Calculated properties

Crystal  Symmetry  System  Method  Remark  Result
rhombohedral lanthanum aluminum oxide  -  +0.75% shear deformation between [1-100] and [11-20]  r2SCAN meta-GGA  doubtful: the cell may not be fully relaxed  energy relative to the unstrained structure 0.202 meV atom⁻¹; shear stress 0.862 GPa
Ca2NiPt3  R-3m  -  HISS  -  mean atomic volume 18 Å³/atom
MgZn2S3  P3m1  on the lattice of MgCd2S3  HSE06 hybrid DFT  -  calculated minimum direct energy gap 2.761 eV
Cd4ZnSe5  I-4m2  -  Stillinger-Weber (force field)  -  polycrystalline shear modulus in the Voigt-Reuss-Hill approximation 30.36 GPa; E_Hill 77.10 GPa; elastic stiffness constant C11 102.8 GPa; elastic stiffness constant C12 28.24 GPa; elastic stiffness constant C13 38.24 GPa; elastic stiffness constant C33 87.36 GPa